DFT results

- Ga<sub>2</sub>PdPtTi<sub>2</sub> [P-6m2, No. 187], Al substitutional on Ga (AlGa) (next to 3 Pd, 2 Pt and 6 Ti), 1 in 12: r2SCAN meta-GGA average of the 11 shortest interatomic distances from the doping site 2.762 angstrom, per-atom volume change ΔV/V<sub>0</sub> 0.042 %
- Ag<sub>2</sub>SeO<sub>4</sub> (silver selenate) [Fddd, No. 70], (001) slab, 6.3 Å film: BLYP+D3(BJ) theoretical energy band gap 1.4 eV
- Pt<sub>2</sub>Ta (001) [I4/mmm, No. 139], 8.4 Å film: DFT-LDA γ<sub>surf</sub> 2.8 J/m²
- Mo2Al [P-3m1], (10-11) surface, 6.6 Å film: HSE12s (remark: doubtful: it includes the strain energy of another functional's geometry) γ<sub>surf</sub> 2.7 J/m²
- Ca2AuGa [Fm-3m]: HSE12s N(E) within ~0.4 eV of E<sub>F</sub> 0.501 states/eV per atom
- Cr<sub>2</sub>W<sub>3</sub>N<sub>5</sub> [P-6m2, No. 187], neutral vacant Cr site (VCr), 40-atom cell: rMS-RPBEl electron spin polarization in an energy window around E<sub>F</sub> 17.08 %, M<sub>tot</sub> per cell 12.38 μ_B, largest local magnetic moment (spin contribution) 2.543 μ_B
- Au6CuAl2 [Fmmm], (010) surface, 11.2 Å film: DFT (PBEsol) γ<sub>surf</sub> 0.9 J/m²
- Al<sub>2</sub>BaTe<sub>4</sub> (100) [P4/nbm, No. 125], 4.2 Å film: DFT (PBEsol) γ<sub>surf</sub> 0.2 J/m²
- Bi<sub>2</sub>In<sub>2</sub>Se<sub>5</sub> [P-3m1, No. 164], neutral vacant Se site (VSe) (next to 6 In), 36-atom cell: r2SCAN+D3(BJ) mean outward relaxation of the nearest neighbours around the defect -0.228 angstrom, maximum host-atom displacement 0.953 angstrom
- V<sub>2</sub>TiSe<sub>6</sub>, neutral vacant Se site (Va<sub>Se</sub>) (next to 2 Ti and 1 V) in a sheet, 27-atom cell, from the pure elements: r2SCAN meta-GGA ΔE<sub>f</sub> 1.3 eV
- fcc platinum, Ir on a lattice site (IrPt), 1 in 27: HISS N(E) within ~0.4 eV of E<sub>F</sub> 1.138 states/eV per atom
- AlCrLa<sub>3</sub>S<sub>7</sub> [P6<sub>3</sub>, No. 173], neutral vacant S site (VS) (site 3 of 3), 24-atom cell, from the pure elements: WC (remark: doubtful: it includes the strain energy of another functional's geometry) ΔE<sub>f</sub> 3.7 eV
- Ba2IrAl [R3m]: HSE06 hybrid DFT theoretical energy band gap 0.0 eV
- SrLi<sub>2</sub>AsH [Cmcm, No. 63]: SG4 volume 17 Å³/atom
- Ir<sub>4</sub>ScY<sub>3</sub> (110) [P4/mmm, No. 123], 6.9 Å film: HSE06 hybrid DFT theoretical energy band gap 0.0 eV
- NbTaRu<sub>2</sub>C<sub>3</sub> [P-1, No. 2]: HSE06 hybrid DFT volume 12 Å³/atom